Computed values

Q: What does HSE06 on r²SCAN+rVV10 geometries give for a Pca2_1 HfO2 (101) slab in vacuum (8 cation layers) (ε_biaxial = +3%, bare slab, polar axis ∥ [001]) (remark: not checked against measurements; includes the effect of the field from its faces' net charge; it may have no barrier to the lower form; only metastable)?
A: The excess energy per surface area (mean of both faces, relative to the equally strained crystal) is 1.705 J/m² and the energy relative to the bulk monoclinic (P21/c) phase without strain is 647.7 meV per cation.

Q: What does r²SCAN on r²SCAN+rVV10 geometries give for a free-standing (101) film of 8 cation layers cut from polar orthorhombic (Pca21) ZrO2 (polar axis c, with 1 × (O replaced by 2 F) on each face per 37 Å² cell, faces named by its polarization as cut) (remark: not checked against measurements; the film left that phase as it relaxed, and what it became depends on the search)?
A: The excess energy per surface area (mean of both faces, relative to the crystal and free HF and H2O at 0 K) is 0.309 J/m², the energy relative to the bulk monoclinic (P21/c) phase and free HF and H2O at 0 K is 139.2 meV per cation, the energy change from the bare film (per O replaced by 2 F, taking up HF and giving off H2O, negative if favorable) is -3.686 eV and the vacuum level at the polarization's positive face minus that at its negative face is 0.00 eV.

Q: What does r²SCAN on r²SCAN+rVV10 geometries give for a free-standing (110) film of 7 cation layers cut from tetragonal (P42/nmc) Hf0.5Zr0.5O2 (indexed on a 3.6 × 3.6 × 5.2 Å cell, Hf and Zr in alternate planes, bare) (remark: not checked against measurements; the film left that phase as it relaxed, and what it became depends on the search)?
A: The excess energy per surface area (mean of both faces, relative to the crystal) is 1.291 J/m², the energy relative to the bulk monoclinic (P21/c) phase is 415.9 meV per cation and the magnitude of the difference between its faces' vacuum levels is 0.10 eV.